Calculated properties

## Al8SbAs7 (F-43m), Sn on Al's site, an ordered alloy, on the 16e site with 4 As neighbours at a mean 2.48 Å, in the growth that favours it most, with chemical potentials relative to the elements of -0.04 eV for Sn and -0.54 eV for Al
r²SCAN with HSE06 band edges results
remark: not checked against measurements
formation energy at the VBM for charge state +1: -0.14 eV
formation energy at the VBM for charge state -1: 3.38 eV
defect formation energy at mid-gap: 0.68 eV

## F-modified Ge(100) (15.6 F atoms/nm² added to the clean p(2×2) buckled-dimer surface), recoil ejection of F from the surface, outermost F atom with 1 F-Ge bond to the surface, recoil along the outward surface normal, 1.28 nm² cell, 0 K
r²SCAN molecular dynamics results
remark: this method missed its lab check on differences between elements' cohesive energies
critical recoil energy: 6.41 eV
threshold recoil energy normalized to the frozen-atom removal energy: 1.27

## gaseous ScOF, name: fluorooxoscandium
G0W0@ωB97X-D3(BJ)//ωB97X-D3(BJ) results
remark: not checked against measurements
ionization energy of occupied level 1, counted from the highest, degenerate levels grouped: 10.1 eV
ionization energy of occupied level 2, counted from the highest, degenerate levels grouped: 10.4 eV
ionization energy of occupied level 3, counted from the highest, degenerate levels grouped: 13.3 eV
ionization energy of occupied level 4, counted from the highest, degenerate levels grouped: 13.7 eV
ionization energy of occupied level 5, counted from the highest, degenerate levels grouped: 25.3 eV
ionization energy of occupied level 6, counted from the highest, degenerate levels grouped: 33.8 eV

## amorphous Ga-Zn mixed oxide with a molar Ga-to-Zn ratio of 1:2, O atom (bonded to 1 Ga and 3 Zn at 1.82 to 2.19 Å), defect-free, melt-quenched sample 4
LAK on r²SCAN geometries results
remark: such values missed their lab check; a learned potential made the glass
C_Q (e²qQ/h) of ¹⁷O: -2.32 MHz

## amorphous In-Ga mixed oxide with a molar In-to-Ga ratio of 1:1, O atom (bonded to 2 In and 1 Ga; 3.67 Å from the defect) at interstitial H (charge -1; as a hydroxyl; nearest metals Ga at 2.6 Å, In at 2.7 Å, In at 2.9 Å, In at 2.9 Å and Ga at 2.9 Å)
r²SCAN results
remark: not checked against measurements; a learned potential made the glass; metals trap two of the electrons, and in HSE06 such forms are almost never as stable as charge +1; without the cell's charged background, about 0.2 eV higher per unit of positive charge; with the core hole its sign may differ
initial-state ΔBE(O 1s) vs. the O mean in the defect-free film: -0.44 eV
initial-state O 1s core-level shift (CLS) from the same atom's binding energy in the pristine structure: 0.09 eV

## Zn2SnO4 (P4122) with Mo on 3.12% of the Zn sites (7.7×10²⁰ cm⁻³), periodic array of neutral dopants, site beside 6 O, at the undoped r2SCAN lattice, no spin-orbit coupling
LAK on r²SCAN geometries results
remark: not checked against measurements
height of the Fermi level above the conduction band bottom for rigid-band doping of the pure crystal to the same free-electron density: 0.945 eV
DOS at the Fermi level in the rigid-band approximation (undoped host, same electron density): 1.5e+21 per eV per cm³

## short-circuited TiN(111)/Hf$_{0.5}$Zr$_{0.5}$O$_{2}$(001)/TiN(111) capacitor with a polar Pca2_1 film and Ti-terminated electrodes, 8 cation planes thick, ordered alloy, rock-salt TiN strained to fit the film, single domain, polarization counted from cubic fluorite, with Si in place of all the outermost cations at its top interface, polarized away from the top interface
r²SCAN+rVV10 results
remark: not checked against measurements; the film became distorted at an interface
average out-of-plane polar displacement of cations relative to anions in the bulk: 0.29 Å

## β-Si$_{3}$N$_{4}$(0001) functionalized with NH$_{2}$ at 6.0/nm² and NH at 6.0/nm², band of the Si-N stretch of NH2 bonded to Si (mixed with the motion of the slab's own bonds; 4 modes per cell) at the reacting site before the step Ru(chd)(CO)3 → Ru(chd)(CO)2* + CO (chd = 1,3-cyclohexadiene), lateral cell size 1.5 nm²
PBEsol results
remark: not checked against measurements; rough, from few k-points
sum of the two in-plane components of the infrared intensity per cell: 400 km/mol

## the reaction WO2(C2H5)Cl* → WO2Cl* + C2H5* on W(110)
harmonic transition-state theory on RPBE//rev-vdW-DF2 results
base-10 logarithm of the forward reaction rate constant in s⁻¹ at 200 °C: 4.2
base-10 logarithm of the forward reaction rate constant in s⁻¹ at 300 °C: 5.7
base-10 logarithm of the forward reaction rate constant in s⁻¹ at 400 °C: 6.7
log10 of the reverse reaction rate per site in s⁻¹ at unit coverages and 300 °C: 4.2

## reaction 1/2 [ScI3]2(g) + 5/2 SiH4(g) → ScSi(s) + 3/2 SiI2(g) + 5 H2(g)
rev-vdW-DF2 results
remark: this method missed its lab check, putting depositions too far uphill
ΔE$_{elec}$ of reaction: 2.88 eV
Δ$_{r}$G at 200 °C, p$_{i}$ = 1 bar for every gas: 0.67 eV
Δ$_{r}$G at 300 °C, p$_{i}$ = 1 bar for every gas: 0.25 eV
Δ$_{r}$G at 400 °C, p$_{i}$ = 1 bar for every gas: -0.17 eV

## amorphous Al2O3 with 7.2 OH per nm², surface Al atom (bonded to 4 O, and to N of the adsorbate; 1.0 Å below the adsorbate-free surface's top heavy atom) beside intact adsorbed Ta(NMe2)5, coverage 0.45 per nm²
r²SCAN on r²SCAN+rVV10 geometries results
remark: one small patch, and a learned potential made the glass; the surface is metastable, as it has a lower form; partly dissociated, with a bond stretched by over 18%; at best metastable, as a reacted form is lower; a bond of the surface opens
Al Bader charge (ground state): 2.49 e
Al Bader charge (core-hole state, incl. hole charge): 2.88 e

## gas-phase protonolysis TS for SiH$_{2}$I$_{2}$ + CH$_{3}$CH(CH$_{3}$)OH → SiH$_{2}$IOCH(CH$_{3}$)$_{2}$ + HI, via the spin-singlet route
ωB97X-D3(BJ) results
length of the Si-I bond being cleaved: 2.93 Å
Mayer bond order (MBO) of the Si–I bond being broken: 0.53
length of the H-O bond being cleaved: 1.02 Å
Mayer bond order (MBO) of the H–O bond being broken: 0.73
Si-O distance (forming bond): 1.78 Å
Mayer bond index for the forming Si-O bond: 0.77